At the r2SCAN+rVV10 level, K$_{2}$O(111)/MoSe$_{2}$(0001) shows an interfacial work of separation of 0.366 J/m^2, a minimum atom–atom distance between film and substrate of 3.29 Å and a dipole potential step across the interface of -2.31 eV.

At the r2SCAN+rVV10 level, Zr(0001)/HoTe(100), coincidence cell 2 shows an interfacial work of separation of 1.88 J/m^2, a minimum atom–atom distance between film and substrate of 2.90 Å and a work function of Zr minus that of HoTe of 1.03 eV.

According to r2SCAN+rVV10 with HSE06 band edges, P63/mmc V2AlC(0001) on Pnma LaYO3(110) (remark: this method failed a lab check: a barrier's change between two metals on one substrate) has a Schottky barrier to the conduction band of 2.09 eV and a Schottky barrier to the valence band of 4.26 eV.

According to r2SCAN+rVV10, Pm-3m SrHg(111) on P-3m1 CaMg2As2(0001) has a minimum atom–atom distance between film and substrate of 2.80 Å and a dipole potential step across the interface of -0.0420 eV.

According to r2SCAN+rVV10, Au(110)/ZnWO$_{4}$(010), coincidence cell 4 has a minimum atom–atom distance between film and substrate of 2.44 Å and a dipole potential step across the interface of 0.212 eV.

According to r²SCAN, Hf2TiN2 (C2/m) has an average volume per atom of 13 A^3/atom.

At the r2SCAN+rVV10 level, WS$_{2}$(0001)/Mg$_{3}$Sb$_{2}$(10$\bar{1}$1) shows an interfacial work of separation of 0.348 J/m^2, a minimum atom–atom distance between film and substrate of 2.70 Å and a dipole potential step across the interface of 0.341 eV.

At the r2SCAN+rVV10 level, KLaS$_{2}$(10$\bar{1}$4)/In$_{4}$Te$_{3}$(010) shows an interfacial work of separation of 0.267 J/m^2, a minimum atom–atom distance between film and substrate of 2.80 Å and a dipole potential step across the interface of -1.16 eV.

According to r2SCAN+rVV10, the Mo(111)/1L ZrS$_{2}$ contact (remark: the sheet didn't stay whole) has an unrelaxed work of adhesion of 2.46 J/m^2, an interlayer distance of 1.63 Å, a work function Φ of the contact of 4.03 eV and a vacuum level shift on adding the 2D layer of 1.19 eV.

According to r2SCAN+rVV10 with HSE06 band edges, PtO$_{2}$(100) deposited on AlAs(110) has a valence band offset E$_{v}$(PtO$_{2}$) − E$_{v}$(AlAs) of 0.0724 eV and a conduction band offset E$_{c}$(PtO$_{2}$) − E$_{c}$(AlAs) of 0.206 eV.

At the HSE06 with spin–orbit coupling level, ZnO/Cd$_{x}$Zn$_{1-x}$O (x = 0.1875), coherently strained to (10$\bar{1}$0)-oriented ZnO shows a conduction band offset E$_{c}$(Cd$_{0.1875}$Zn$_{0.8125}$O) − E$_{c}$(ZnO) of -0.426 eV, a calculated band gap of ZnO of 2.47 eV and a calculated band gap of Cd$_{0.1875}$Zn$_{0.8125}$O of 1.95 eV.

At the r2SCAN+rVV10 with HSE06 band edges level, Y$_{2}$MoO$_{6}$(100) deposited on Cu$_{3}$NbS$_{4}$(100), coincidence cell 2 shows a valence band offset E$_{v}$(Y$_{2}$MoO$_{6}$) − E$_{v}$(Cu$_{3}$NbS$_{4}$) of -1.29 eV and a conduction band offset E$_{c}$(Y$_{2}$MoO$_{6}$) − E$_{c}$(Cu$_{3}$NbS$_{4}$) of -0.534 eV.

At the HSE06 with spin–orbit coupling level, Al$_{0.1875}$Ga$_{0.8125}$As$_{0.75}$P$_{0.25}$/Al$_{x}$Ga$_{1-x}$As (x = 0.25), coherently strained to (001)-oriented GaAs shows a conduction band offset E$_{c}$(Al$_{0.25}$Ga$_{0.75}$As) − E$_{c}$(Al$_{0.1875}$Ga$_{0.8125}$As$_{0.75}$P$_{0.25}$) of -0.0736 eV, a valence band offset E$_{v}$(Al$_{0.1875}$Ga$_{0.8125}$As$_{0.75}$P$_{0.25}$) − E$_{v}$(Al$_{0.25}$Ga$_{0.75}$As) of -0.0344 eV, a calculated band gap of Al$_{0.1875}$Ga$_{0.8125}$As$_{0.75}$P$_{0.25}$ of 1.73 eV and a calculated band gap of Al$_{0.25}$Ga$_{0.75}$As of 1.62 eV.

At the r²SCAN level, SiO$_{2}$/HfO$_{2}$ (amorphous, oxide dipole layer with Pb/Sr = 50/50) (remark: a learned potential made the glass) shows a Δt (thickness added to the stack) of 2.77 Å and a formation energy E$_{f}$ per cation (crystalline oxide reference) of -0.796 eV.

According to r2SCAN+rVV10, Ia-3 Sc2O3(110) on Fm-3m ZrO2(110) has an interfacial work of separation of 3.18 J/m^2, a minimum atom–atom distance between film and substrate of 2.04 Å and a dipole potential step across the interface of -0.169 eV.

At the r2SCAN+rVV10 level, Ti(10$\bar{1}$0)/Ti$_{2}$InN(10$\bar{1}$0) shows an interfacial work of separation of 3.06 J/m^2, a minimum atom–atom distance between film and substrate of 2.20 Å and a work function of Ti minus that of Ti$_{2}$InN of 0.102 eV.

At the r2SCAN+rVV10 with HSE06 band edges level, Cmcm Hf3AlN(001) on Pmc21 AlGaN2(100) [wurtzite (11-20)] (remark: this method failed a lab check: a barrier's change between two metals on one substrate) shows a Schottky barrier to the conduction band of 1.30 eV and a Schottky barrier to the valence band of 3.09 eV.

At the r2SCAN+rVV10 level, Pnma SrZrO3(010) on F-43m InP(100), fit 2 shows an interfacial work of separation of 1.25 J/m^2, a minimum atom–atom distance between film and substrate of 2.11 Å and a dipole potential step across the interface of -0.480 eV.

According to r2SCAN+rVV10 with HSE06 band edges, Ca$_{2}$ZnN$_{2}$(001) deposited on KBr(100) has a valence band offset E$_{v}$(Ca$_{2}$ZnN$_{2}$) − E$_{v}$(KBr) of 3.91 eV and a conduction band offset E$_{c}$(Ca$_{2}$ZnN$_{2}$) − E$_{c}$(KBr) of -0.00952 eV.

At the r2SCAN+rVV10 level, Co$_{2}$Si(100)/hexagonal CdS(11$\bar{2}$0) shows a minimum atom–atom distance between film and substrate of 2.17 Å and a dipole potential step across the interface of -0.499 eV.

According to HSE, MoCu$_{2}$O$_{5}$ (C2/m) has a calculated energy gap of 3.1 eV.

According to r2SCAN+rVV10, Cmcm YGe(010) on P42/mnm TiO2(100) has a minimum atom–atom distance between film and substrate of 2.15 Å and a dipole potential step across the interface of -2.91 eV.

At the r2SCAN+rVV10 with HSE06 band edges level, Fd-3m MgAl2O4(110) on Pbam Bi2Al4O9(100) shows a valence band offset E$_{v}$(MgAl$_{2}$O$_{4}$) − E$_{v}$(Bi$_{2}$Al$_{4}$O$_{9}$) of -1.37 eV and a conduction band offset E$_{c}$(MgAl$_{2}$O$_{4}$) − E$_{c}$(Bi$_{2}$Al$_{4}$O$_{9}$) of 2.04 eV.

According to r2SCAN+rVV10, Nb$_{3}$B$_{2}$(110)/YScO$_{3}$(100) (remark: this method failed a lab check: work of separation) has an interfacial work of separation of 2.10 J/m^2.

According to r2SCAN+rVV10 with HSE06 band edges, F-43m InP(110) on I4/mmm Na4OI2(001) has a valence band offset E$_{v}$(InP) − E$_{v}$(Na$_{4}$OI$_{2}$) of 0.162 eV and a conduction band offset E$_{c}$(InP) − E$_{c}$(Na$_{4}$OI$_{2}$) of -2.18 eV.

At the r2SCAN+rVV10 level, Al(110)/K$_{2}$SiF$_{6}$(110), coincidence cell 2 shows a minimum atom–atom distance between film and substrate of 2.17 Å and a dipole potential step across the interface of 1.31 eV.

At the r²SCAN level, Pb$_{3}$Pt on top of amorphous SiO$_{2}$ (remark: a learned potential made the glass) shows an effective metal work function of 3.80 eV, a work function Φ of the detached electrode of 3.83 eV and an unrelaxed W$_{sep}$ of 0.042 J/m^2.

According to r²SCAN, B2 HfCo (Pm-3m) has a lattice mismatch strain on InP(001) (best symmetry-preserving match) of 6.8 %, a minimum matching area on InP(001) within 2% lattice mismatch of 87 Å², an epitaxial strain on InP(001) (best simple symmetry-preserving lattice match) of 6.8 % and a strain ε at the optimal simple lattice match with InP(001) of 6.8 %.

At the r2SCAN+rVV10 with HSE06 band edges level, SnS(100) deposited on Bi$_{2}$O$_{2}$Se(103), coincidence cell 2 shows a valence band offset E$_{v}$(SnS) − E$_{v}$(Bi$_{2}$O$_{2}$Se) of 1.03 eV and a conduction band offset E$_{c}$(SnS) − E$_{c}$(Bi$_{2}$O$_{2}$Se) of 1.31 eV.

According to r2SCAN+rVV10 with HSE06 band edges, the Ag(110)/LaTaO$_{4}$(100) interface (remark: this method failed a lab check: a barrier's change between two metals on one substrate) has a Schottky barrier to the conduction band of 1.24 eV and a Schottky barrier to the valence band of 3.75 eV.

At the r2SCAN+rVV10 level, P-31c Ti6O(0001) on P6/mmm SrAg5(0001) shows an interfacial work of separation of 2.94 J/m^2, a minimum atom–atom distance between film and substrate of 2.82 Å and a work function of Ti$_{6}$O minus that of SrAg$_{5}$ of 0.703 eV.

According to r2SCAN+rVV10 with HSE06 band edges, In(101) deposited on HfO$_{2}$($\bar{1}$11) (baddeleyite structure) has a Schottky barrier to the conduction band of 1.56 eV.